DFT results

Crystal  System  Functional  Remark  Result
hydroxylated α-cristobalite SiO2(101) (single silanols, 4.9 OH/nm²)  band of the skeletal bend at CH bonded to two C and Ir (mixed with the skeletal bend at Ir bonded to four C and O; the 3rd highest in wavenumber of 4 such; one mode per cell) at the reacting site after the step O-H* + Ir(MeCp)(chd) → O-Ir(chd)* + MeCpH (chd = 1,3-cyclohexadiene), 1.6 nm² per periodic cell  r2SCAN+rVV10  such values missed their lab check in r2SCAN+rVV10; the product may have lower forms  harmonic frequency ω 518 cm-1; harmonic frequency of the deuterated isotopologue (D replacing H) 470 cm-1
Mo(110) (clean)  band of the symmetric Mo-F stretch of F bonded to three Mo (one mode per cell) at the reacting site before the step F* + SiMe3* → SiMe3F (earlier: SiMe3F dissociates at its bond to F), 1.1 nm² per periodic cell  r2SCAN+rVV10  such values missed their lab check in r2SCAN+rVV10  harmonic frequency ω 401 cm-1; harmonic frequency of the deuterated isotopologue (D replacing H) 401 cm-1
bare Ru(0001)  band of the C-H stretch of CH3 bonded to Ru and Si (the lower in wavenumber of 2 such; 2 modes per cell) at the reacting site before the step SiMe3* → SiMe2* + Me* (earlier: SiMe3(NMe2) dissociates at its bond to NMe2), 1.0 nm² cell  DFT-PBEsol  such values missed their lab check in r2SCAN+rVV10  ω_harm (intensity-weighted mean) 2366 cm-1
cubic yttria  complex formed by an Y vacancy defect and a substitutional N impurity at the O site (VY–NO), charge +4, C1 symmetry, local vibrational mode: the highest of 6, mainly a stretch of O-N  DFT-r2SCAN  its lab check passed, but had no case like this  harmonic frequency ω 1443 cm-1; harmonic vibrational frequency with the defect's ¹⁴N replaced by ¹⁵N 1409 cm-1; harmonic frequency ω with an O atom 1.24 Å away from the defect's N labeled as ¹⁸O instead of ¹⁶O 1426 cm-1